{"formula": "aqueous cleavage of the Ge-O bond of Ge(GeH3)3-OGeH3 (a cluster model of germanium's native oxide) by OH⁻", "case": "with 3 extra explicit water molecules and 1 M etchant, via an associative route", "xc": "PBE0-D3(BJ)/SMD//B3LYP-D4", "remark": "this method missed its lab check; no saddle was found, so a constrained structure stands in for it", "G(TS2) − G(separated reactants) for the Ge–O bond-breaking step at 25 °C [kJ mol⁻¹]": 37.9}
{"formula": "breaking of the silicon-silicon bond in SiH₂(OH)-Si(SiH₃)₃ (a molecular model of silicon) by liquid water", "case": "model with 3 extra explicit waters, reacting directly in pure water without forming an adduct", "xc": "LC-ωPBE-D3(BJ)/SMD//B3LYP-D4", "remark": "this method missed its lab check; in ωB97M-V/SMD it lies below a neighboring minimum, so is no barrier from that side", "Gibbs free energy of the second transition state (H transfer) relative to the separated reactants at 25 °C [kJ mol⁻¹]": 60.1}